Computed values

When a (100)-oriented surface of Cd<sub>2</sub>ZnS<sub>2</sub>Te (Imm2) (film 4.1 angstroms in thickness) is calculated with DFT (PBEsol), the ionization potential is 5.5 eV.
We ran r2SCAN+SOC on the (11-20) surface of LaAgPb (P63mc) (4.9 Å film) and found that its ionization potential is 3.8 eV.
We ran DFT (PBEsol) on a (101)-oriented surface of BaZnTiSe<sub>4</sub> (P4/nbm) (film 9.6 angstroms in thickness) and found that its ionization potential is 5.2 eV.
We ran r2SCAN+rVV10 on a nanosheet of GeO and found that its ionization potential is 6.1 eV.